Calculated properties

Task: estimate the r²SCAN+rVV10 result for BaCaBr4 (P2/c).
Answer: conduction-band effective mass at 4° from the c axis 0.42 m_e, effective electron mass at 4° to the a* axis 0.47 m_e and electron m* (∥ b) 0.49 m_e

Task: estimate the r²SCAN+U result for Sr2ZrVO6 (P-1).
Answer: electron m* at 5° relative to [110] 0.77 m_e and electron effective mass at 5° from the normal to the ab plane 0.78 m_e

Task: estimate the DFT (r2SCAN) result for orthorhombic Ag₂GeS₃ (#36).
Answer: me* along c 0.15 m_e, electron m* (∥ b) 0.23 m_e and electron m* (∥ a) 0.24 m_e

Task: estimate the DFT (r2SCAN) result for orthorhombic NaBa₃Y₃Si₆O₂₀ (#40).
Answer: me* along c 0.51 m_e, electron m* (∥ b) 0.52 m_e and electron m* (∥ a) 0.56 m_e

Q: What does r²SCAN+rVV10 give for orthorhombic EuHgSnS₄ (#40)?
A: The me* along c is 0.26 m_e, the electron m* (∥ a) is 0.74 m_e and the electron m* (∥ b) is 1.2 m_e.

Q: What does DFT (r2SCAN) give for tetragonal AgBiOSe (#129)?
A: The in-plane (ab) electron effective mass is 0.18 m_e and the me* along c is 0.37 m_e.

Task: estimate the DFT (r2SCAN) result for La3BeSbS7 (P63).
Answer: in-plane (ab) electron effective mass 2.7 m_e and me* along c 1.8 m_e

Q: What does DFT (r2SCAN) give for monoclinic CsP₂AtO₈ (#12)?
A: The electron m* (∥ b) is 0.39 m_e and the electron effective mass in a direction tilted 11 degrees from the a axis is 20 m_e.

Q: What does DFT (r2SCAN) give for monoclinic K₅SbO₅ (#5)?
A: The electron effective mass at 15° from the normal to the ab plane is 0.46 m_e, the electron effective mass in a direction tilted 15 degrees from the a axis is 0.49 m_e and the electron m* (∥ b) is 0.51 m_e.

Task: estimate the r²SCAN+rVV10 result for C20H44N4NiO4P2S4 (P-1).
Answer: electron m* at 19° relative to [101] 44 m_e

Task: estimate the DFT (r2SCAN) result for B2SO6 (Ibam).
Answer: me* along c 0.50 m_e, electron m* (∥ b) 0.69 m_e and electron m* (∥ a) 1.2 m_e

Q: What does r²SCAN+rVV10 give for orthorhombic Rb₂SnAs₂ (#72)?
A: The me* along c is 0.19 m_e, the electron m* (∥ a) is 0.28 m_e and the electron m* (∥ b) is 0.29 m_e.

Q: What does DFT (r2SCAN) give for orthorhombic Sr₂Ga₂S₅ (#61)?
A: The electron m* (∥ a) is 0.72 m_e, the electron m* (∥ b) is 0.83 m_e and the me* along c is 0.86 m_e.

Q: What does DFT (r2SCAN) give for Ba3MgTa2O9 (P-3m1)?
A: The in-plane (ab) electron effective mass is 0.82 m_e and the me* along c is 1.2 m_e.

Task: estimate the r²SCAN+rVV10 result for orthorhombic Cs₂LiGaP₂ (#72).
Answer: electron m* (∥ a) 0.47 m_e, me* along c 0.55 m_e and electron m* (∥ b) 3.0 m_e

Q: What does r²SCAN+rVV10 give for orthorhombic KPu₂Br₅ (#71)?
A: The electron m* (∥ a) is 0.99 m_e.